Simulation summary

When Ni3PdCu2Sn2 (space group Pn-3m, #224) is calculated with SCAN+rVV10, the density of states within about 0.4 eV of the Fermi level is 0.539 states/eV per atom.
We ran DFT-LDA on neutral Ni on the Y site (Ni_Y) in MgYNi4 (space group F-43m, #216) (24 atoms/cell) and found that its density of states within about 0.4 eV of the Fermi level is 1.050 states/eV per atom.
When Ti3AgAl4 (space group P2/m, #10) is calculated with DFT-LDA, the density of states within about 0.4 eV of the Fermi level is 0.741 states/eV per atom.
We ran optB88-vdW on PdAu2In (space group I-4m2, #119) and found that its density of states within about 0.4 eV of the Fermi level is 0.363 states/eV per atom.
When a neutral La vacancy (next to 6 Al, 2 Au and 3 La) in La3AuAl3 (space group C2/m) (42-atom cell) is calculated with HSE, the density of states within about 0.4 eV of the Fermi level is 0.522 states/eV per atom.
We ran HSE on CoAu2Cu3Sn6 (space group P3m1, #156) and found that its density of states within about 0.4 eV of the Fermi level is 0.344 states/eV per atom.
When Cu3FeSe4 (space group P-43m, #215) is calculated with GGA-PBEsol, the density of states within about 0.4 eV of the Fermi level is 0.452 states/eV per atom, the spin polarisation near the Fermi level is 60.63 % and the largest spin moment on one atom is 2.635 μB.
When FeIn2Se4 (space group I-42m, #121) is calculated with GGA-PBEsol, the density of states within about 0.4 eV of the Fermi level is 0.381 states/eV per atom, the spin polarisation near the Fermi level is -93.80 % and the largest spin moment on one atom is 3.180 μB.
When Zr substituting for Hf in HfNb2P (space group Cmcm) (1 in 6) is calculated with MS-PBEl, the density of states within about 0.4 eV of the Fermi level is 0.496 states/eV per atom.
We ran DFT-LDA on a neutral Co monovacancy (V_Co) (site 1 of 6) in Ta2NbMoCo12 (space group C2, #5) (32 atoms/cell) and found that its density of states within about 0.4 eV of the Fermi level is 1.082 states/eV per atom.
We ran r²SCAN on Ga3Al2N3SbAs (space group Cm, #8) (remark: doubtful) and found that its density of states within about 0.4 eV of the Fermi level is 0.093 states/eV per atom.
When neutral Ti on the Ta site (Ti_Ta) (3-fold site) in Ti3Ta3C4Si2 (space group P-3m1, #164) (48 atoms/cell) is calculated with HSE, the density of states within about 0.4 eV of the Fermi level is 0.266 states/eV per atom.
We ran WC on Hg substituting for Al in ZrAuAl2 (space group P4/mmm) (1 in 16) and found that its density of states within about 0.4 eV of the Fermi level is 0.415 states/eV per atom.
When a neutral Sb monovacancy (V_Sb) in Pd3Sb2 (space group Ibam, #72) (30 atoms/cell) is calculated with r2SCAN+SOC, the density of states within about 0.4 eV of the Fermi level is 0.410 states/eV per atom.
When Mg2Rh5B4 (space group Fmmm, #69) is calculated with LDA (VWN), the density of states within about 0.4 eV of the Fermi level is 0.313 states/eV per atom.
We ran HSE12 on a neutral Ni monovacancy (V_Ni) in CrNi2 (space group I4/mmm, #139) (27 atoms/cell) and found that its density of states within about 0.4 eV of the Fermi level is 0.614 states/eV per atom.
When Rh substituting for Ti (Rh_Ti) (site 1 of 2) in γ-Ti3O5 (substitution level 1/12) is calculated with GGA-PBEsol, the density of states within about 0.4 eV of the Fermi level is 0.556 states/eV per atom.
We ran r2SCAN+D3(BJ)-ATM on NbAu2 (space group P6/mmm, #191) and found that its density of states within about 0.4 eV of the Fermi level is 0.343 states/eV per atom.
We ran MS1 on Ba3NbTi2O9 (space group P-3m1, #164) and found that its density of states within about 0.4 eV of the Fermi level is 0.205 states/eV per atom.
When Pb substituting for In (Pb_In) (site 2 of 2) in CaIn2SnTe4 (space group P2/m, #10) (substitution level 1/8) is calculated with rev-vdW-DF2, the density of states within about 0.4 eV of the Fermi level is 0.411 states/eV per atom.
We ran mTASK on a neutral Ga vacancy in ScZn2Ga (space group P4/mmm) (32-atom cell) and found that its density of states within about 0.4 eV of the Fermi level is 0.457 states/eV per atom.
We ran DFT-LDA on Ca2Rh6B (space group Fm-3m) and found that its density of states within about 0.4 eV of the Fermi level is 0.844 states/eV per atom.
We ran r²SCAN on MnPt4Ni5 (space group P4/m, #83) and found that its density of states within about 0.4 eV of the Fermi level is 0.890 states/eV per atom, its spin polarisation near the Fermi level is -48.08 % and its largest spin moment on one atom is 3.744 μB.
We ran r2SCAN+D3(BJ) on Zr2Ag3 (space group I4/mmm, #139) and found that its density of states within about 0.4 eV of the Fermi level is 0.444 states/eV per atom.
We ran DFT-LDA on a neutral Si monovacancy (V_Si) (site 6 of 6) in Si3GeSn2 (space group P3m1, #156) (36 atoms/cell) (remark: doubtful: a label or description may not fit the structure that was computed) and found that its density of states within about 0.4 eV of the Fermi level is 0.228 states/eV per atom.
We ran r2SCAN+rVV10 on a neutral Mo monovacancy (V_Mo) (site 3 of 3) in Mo3Rh5 (space group Amm2, #38) (32 atoms/cell) and found that its density of states within about 0.4 eV of the Fermi level is 0.801 states/eV per atom.
When Ta substituting for Nb (Ta_Nb) in Nb2Cr3Si (space group P63/mmc, #194) (25% Ta doping) is calculated with BEEF-vdW, the density of states within about 0.4 eV of the Fermi level is 0.616 states/eV per atom.
We ran HSE on P substituting for Se (next to 3 Mo and 1 Y) in YMo6Se8 (space group R-3) (1 in 16) and found that its density of states within about 0.4 eV of the Fermi level is 0.251 states/eV per atom.
When Sb substituting for Si (Sb_Si) (site 2 of 4) in TiNi3Si8 (space group C2/m, #12) (substitution level 1/24) is calculated with r2SCAN+SOC, the density of states within about 0.4 eV of the Fermi level is 0.391 states/eV per atom.
We ran DFT-LDA on neutral C at an interstitial site (C_i) in Sc2NiIn (space group P4/mmm, #123) (32 atoms/cell) and found that its density of states within about 0.4 eV of the Fermi level is 0.626 states/eV per atom.
We ran HSE on Y5Zn2Bi (space group I4/mcm, #140) and found that its density of states within about 0.4 eV of the Fermi level is 0.618 states/eV per atom.
When TaCuPt6 (space group P4/mmm, #123) is calculated with BEEF-vdW, the density of states within about 0.4 eV of the Fermi level is 0.705 states/eV per atom.